Computed values

An O atom (bonded to 2 Ga and 1 Zn; 3.96 Å from the defect) at interstitial H (charge -1; as H on metal; nearest metals Zn at 1.6 Å, In at 2.0 Å, Zn at 3.2 Å, Zn at 3.3 Å and In at 3.7 Å) in low-density a-InGaZnO4 (ρ = 5.53 g/cm³) was studied in DFT (r2SCAN) (remark: such values missed their lab check; a learned potential made the glass; usually not the lowest form at this charge), where its quadrupole coupling C_Q of ¹⁷O equals 4.15 MHz and its field-gradient asymmetry η equals 0.79.